DFT results

## amorphous oxide with a metal composition of In:Ga:Zn = 5:1:6, Ga atom (bonded to 4 O; 3.52 Å from the defect) at an O vacancy holding one H (charge +1; as H on metal; the missing O was bonded to 3 In; nearest metals In at 2.1 Å, In at 2.3 Å, In at 2.5 Å, Zn at 3.4 Å and In at 3.5 Å)
r2SCAN meta-GGA results
remark: not checked against measurements; a learned potential made the glass; without the cell's charged background, about 0.2 eV higher per unit of positive charge; with the core hole its sign may differ
initial-state contribution to the Ga 1s binding energy shift from the average over Ga atoms in the defect-free film: 0.32 eV
initial-state gallium 1s core-electron binding energy minus that of the same atom without the defect: 0.07 eV

## amorphous Ga-Zn-O with Ga:Zn = 5:1, Ga atom (bonded to 4 O; 2.97 Å from the defect) at interstitial H (charge -1; as H on metal; nearest metals Ga at 1.6 Å, Zn at 1.9 Å, Ga at 3.0 Å, Ga at 3.2 Å and Ga at 3.2 Å)
r2SCAN meta-GGA results
remark: not checked against measurements; a learned potential made the glass; usually not the lowest form at this charge; without the cell's charged background, about 0.2 eV higher per unit of positive charge; with the core hole its sign may differ
initial-state contribution to the Ga 1s binding energy shift from the average over Ga atoms in the defect-free film: -0.21 eV
initial-state gallium 1s core-electron binding energy minus that of the same atom without the defect: -0.11 eV

## low-density a-InGaZnO$_{4}$ (ρ = 5.53 g/cm³), Ga atom (bonded to 4 O; 3.90 Å from the defect) at an O vacancy with one H 2.7 Å away (charge -1; as H on metal; the missing O was bonded to 2 In and 1 Zn; the metals nearest to the vacant site are Zn at 1.7 Å, In at 1.7 Å, In at 2.3 Å, Zn at 3.2 Å and In at 3.3 Å)
r2SCAN meta-GGA results
remark: not checked against measurements; a learned potential made the glass; metals trap two of the electrons, and in HSE06 such forms are almost never as stable as charge +1; without the cell's charged background, about 0.2 eV higher per unit of positive charge; with the core hole its sign may differ
initial-state contribution to the Ga 1s binding energy shift from the average over Ga atoms in the defect-free film: -0.15 eV
initial-state gallium 1s core-electron binding energy minus that of the same atom without the defect: -0.03 eV

## amorphous oxide with a metal composition of In:Ga:Zn = 2:1:3, Ga atom (bonded to 4 O; 3.56 Å from the defect) at an O vacancy (charge +2; the missing O was bonded to 2 Ga and 1 Zn; nearest metals Ga at 1.4 Å, Zn at 2.2 Å, Ga at 2.5 Å, Zn at 2.7 Å and Zn at 2.8 Å)
r2SCAN meta-GGA results
remark: not checked against measurements; a learned potential made the glass; includes a lasting rearrangement of the glass; without the cell's charged background, about 0.2 eV higher per unit of positive charge; with the core hole its sign may differ
initial-state contribution to the Ga 1s binding energy shift from the average over Ga atoms in the defect-free film: 0.07 eV
initial-state gallium 1s core-electron binding energy minus that of the same atom without the defect: 0.18 eV

## amorphous Ga-Zn-O with Ga:Zn = 1:2, Ga atom (bonded to 5 O; 3.16 Å from the defect) at an O vacancy holding one H (charge -1; as H on metal; the missing O was bonded to 1 Ga and 2 Zn; nearest metals Zn at 1.5 Å, Ga at 1.6 Å, Zn at 1.9 Å, Ga at 3.2 Å and Zn at 3.2 Å)
r2SCAN meta-GGA results
remark: not checked against measurements; a learned potential made the glass; metals trap two of the electrons, and in HSE06 such forms are almost never as stable as charge +1; without the cell's charged background, about 0.2 eV higher per unit of positive charge; with the core hole its sign may differ
initial-state contribution to the Ga 1s binding energy shift from the average over Ga atoms in the defect-free film: -0.16 eV
initial-state gallium 1s core-electron binding energy minus that of the same atom without the defect: 0.01 eV

## amorphous oxide with a metal composition of In:Ga:Zn = 1:3:2, Ga atom (bonded to 4 O; 3.66 Å from the defect) at an O vacancy with one H 2.2 Å away (charge -1; as H on metal; the missing O was bonded to 3 Ga; the metals nearest to the vacant site are Ga at 1.6 Å, Ga at 1.6 Å, Ga at 2.5 Å, Ga at 3.2 Å and Ga at 3.3 Å)
r2SCAN meta-GGA results
remark: not checked against measurements; a learned potential made the glass; metals trap two of the electrons, and in HSE06 such forms are almost never as stable as charge +1; without the cell's charged background, about 0.2 eV higher per unit of positive charge; with the core hole its sign may differ
initial-state contribution to the Ga 1s binding energy shift from the average over Ga atoms in the defect-free film: -0.32 eV
initial-state gallium 1s core-electron binding energy minus that of the same atom without the defect: -0.22 eV

## amorphous In-Ga-O with In:Ga = 1:1, Ga atom (bonded to 4 O; 3.62 Å from the defect) at an O vacancy holding one H (charge +1; as H on metal; the missing O was bonded to 1 In and 2 Ga; nearest metals Ga at 1.6 Å, In at 2.2 Å, Ga at 2.8 Å, In at 3.4 Å and Ga at 3.6 Å)
r2SCAN meta-GGA results
remark: not checked against measurements; a learned potential made the glass; includes a lasting rearrangement of the glass; without the cell's charged background, about 0.2 eV higher per unit of positive charge; with the core hole its sign may differ
initial-state contribution to the Ga 1s binding energy shift from the average over Ga atoms in the defect-free film: 0.21 eV
initial-state gallium 1s core-electron binding energy minus that of the same atom without the defect: 0.22 eV

## amorphous In-Ga-Zn oxide (In:Ga:Zn = 3:2:1), Ga atom (bonded to 4 O; to 5 O without the defect; 3.00 Å from the defect) at interstitial H (charge -1; as a hydroxyl; nearest metals Ga at 2.4 Å, In at 2.7 Å, Ga at 2.8 Å, Ga at 3.0 Å and Ga at 3.0 Å)
r2SCAN meta-GGA results
remark: not checked against measurements; a learned potential made the glass; metals trap two of the electrons, and in HSE06 such forms are almost never as stable as charge +1; without the cell's charged background, about 0.2 eV higher per unit of positive charge; with the core hole its sign may differ
initial-state contribution to the Ga 1s binding energy shift from the average over Ga atoms in the defect-free film: -0.23 eV
initial-state gallium 1s core-electron binding energy minus that of the same atom without the defect: 0.01 eV

## amorphous In-Ga-O with In:Ga = 1:5, Ga atom (bonded to 4 O; 3.74 Å from the defect) at interstitial H (charge +1; as a hydroxyl; nearest metals Ga at 2.3 Å, Ga at 2.5 Å, Ga at 2.6 Å, Ga at 3.0 Å and Ga at 3.2 Å)
r2SCAN meta-GGA results
remark: not checked against measurements; a learned potential made the glass; without the cell's charged background, about 0.2 eV higher per unit of positive charge; with the core hole its sign may differ
initial-state contribution to the Ga 1s binding energy shift from the average over Ga atoms in the defect-free film: 0.09 eV
initial-state gallium 1s core-electron binding energy minus that of the same atom without the defect: 0.13 eV

## amorphous Ga-Zn-O with Ga:Zn = 2:1, Ga atom (with a share of the trapped electrons; neighbours O at 1.90, 1.92 and 1.97 Å; nearest metal Ga at 2.52 Å; 4.04 Å from the defect) at interstitial H (charge -1; as a hydroxyl; nearest metals Zn at 2.3 Å, Ga at 2.5 Å, Ga at 3.1 Å, Zn at 3.4 Å and Ga at 3.4 Å)
r2SCAN meta-GGA results
remark: not checked against measurements; a learned potential made the glass; metals trap two of the electrons; without the cell's charged background, about 0.2 eV higher per unit of positive charge; with the core hole its sign may differ
initial-state contribution to the Ga 1s binding energy shift from the average over Ga atoms in the defect-free film: -0.10 eV
initial-state gallium 1s core-electron binding energy minus that of the same atom without the defect: 0.16 eV

## amorphous oxide with a metal composition of In:Ga:Zn = 1:3:6, Ga atom (bonded to 4 O; to 5 O without the defect; 3.11 Å from the defect) at an O vacancy holding two H (charge +2; as one H on metal and a hydroxyl; the missing O was bonded to 3 In and 1 Zn; nearest metals In at 2.2 Å, In at 2.4 Å, Zn at 2.5 Å, In at 3.1 Å and In at 3.2 Å)
r2SCAN meta-GGA results
remark: not checked against measurements; a learned potential made the glass; without the cell's charged background, about 0.2 eV higher per unit of positive charge; with the core hole its sign may differ
initial-state contribution to the Ga 1s binding energy shift from the average over Ga atoms in the defect-free film: 0.12 eV
initial-state gallium 1s core-electron binding energy minus that of the same atom without the defect: 0.26 eV

## amorphous In-Ga-O with In:Ga = 2:1, Ga atom (bonded to 4 O; 3.73 Å from the defect) at an O vacancy (charge 0; the missing O was bonded to 4 In; nearest metals In at 1.8 Å, In at 2.1 Å, In at 2.3 Å, In at 2.7 Å and Ga at 3.7 Å)
r2SCAN meta-GGA results
remark: not checked against measurements; a learned potential made the glass; with the core hole its sign may differ
initial-state contribution to the Ga 1s binding energy shift from the average over Ga atoms in the defect-free film: -0.35 eV
initial-state gallium 1s core-electron binding energy minus that of the same atom without the defect: 0.04 eV

## amorphous oxide with a metal composition of In:Ga:Zn = 3:1:1, Ga atom (bonded to 5 O; 3.28 Å from the defect) at an O vacancy holding one H (charge +1; as H on metal; the missing O was bonded to 3 In; nearest metals In at 2.0 Å, In at 2.1 Å, In at 2.3 Å, Zn at 2.8 Å and Ga at 3.3 Å)
r2SCAN meta-GGA results
remark: not checked against measurements; a learned potential made the glass; includes a lasting rearrangement of the glass; without the cell's charged background, about 0.2 eV higher per unit of positive charge; with the core hole its sign may differ
initial-state contribution to the Ga 1s binding energy shift from the average over Ga atoms in the defect-free film: -0.17 eV
initial-state gallium 1s core-electron binding energy minus that of the same atom without the defect: 0.00 eV

## amorphous Ga-Zn-O with Ga:Zn = 1:5, Ga atom (bonded to 4 O; 3.76 Å from the defect) at interstitial H (charge +1; as a hydroxyl; nearest metals Zn at 2.4 Å, Ga at 2.5 Å, Zn at 2.6 Å, Ga at 2.6 Å and Zn at 2.8 Å)
r2SCAN meta-GGA results
remark: not checked against measurements; a learned potential made the glass; without the cell's charged background, about 0.2 eV higher per unit of positive charge; with the core hole its sign may differ
initial-state contribution to the Ga 1s binding energy shift from the average over Ga atoms in the defect-free film: 0.29 eV
initial-state gallium 1s core-electron binding energy minus that of the same atom without the defect: 0.08 eV